DFT results

Task: estimate the HSE06 result for NiAs-type ScTe (uniaxial strain ε = +2% along [1$\bar{1}$00]).
Answer: density of states within about 0.2 eV of the Fermi level 0.517 states/eV per atom, energy relative to the unstrained cell 2.093 meV/atom and uniaxial stress, positive in tension 1.391 GPa